{"formula": "PdIBr", "sg": "R-3", "xc": "DFT (r2SCAN)", "computed band-gap energy [eV]": 0.96}
{"formula": "Al4 As2 S3", "sg": "Cc", "xc": "an optimally tuned hybrid with spin-orbit coupling", "computed band-gap energy [eV]": 3.44}
{"formula": "Li1 Sb3 Te2", "sg": "P-3m1", "xc": "DFT (PBEsol)", "remark": "without spin-orbit coupling", "computed band-gap energy [eV]": 0.08}
{"formula": "Hf3 S4", "sg": "R3m", "xc": "DFT (r2SCAN)", "computed band-gap energy [eV]": 0.00}
{"formula": "Po1 Zn1", "sg": "F-43m", "xc": "hybrid DFT (HSE06)", "remark": "without spin-orbit coupling", "computed band-gap energy [eV]": 0.54}
{"formula": "rock salt CdTe", "sg": "Fm-3m", "xc": "r2SCAN+rVV10", "computed band-gap energy [eV]": 0.00, "lab value": "CdTe (cubic, F-43m): band gap 1.45 eV"}
{"formula": "Se1 Sn1", "sg": "Cmc21", "xc": "hybrid DFT (HSE06)", "computed band-gap energy [eV]": 1.08, "lab value": "Se1 Sn1 (Pnma): band gap 0.9 eV (indirect)"}
{"formula": "Ba3 N1 Nb5 O14", "sg": "P2", "xc": "r2SCANh", "computed band-gap energy [eV]": 2.27}